{"formula": "full-Heusler Co2CrGe", "case": "-3% (110) biaxial strain", "xc": "MVS", "density of states within about 0.2 eV of the Fermi level [states/eV per atom]": 0.583, "mean Fermi velocity [10⁵ m/s]": 1.870, "spin polarisation near the Fermi level [%]": 82.08, "largest spin moment on one atom [μB]": 2.315}
{"formula": "AgBiSn", "sg": "P-43m", "xc": "BLYP", "formation energy [eV per atom]": 0.12}
{"formula": "Co2FeNb2", "sg": "Immm", "xc": "SevenNet-l3i5 (machine-learned potential)", "lowest optical phonon at the zone centre (negative if imaginary) [cm⁻¹]": 79.66}
{"formula": "Br2CTe4", "sg": "Pna2_1", "xc": "r²SCAN+rVV10", "hole mass (harmonic mean over directions) [m_e]": 1.248}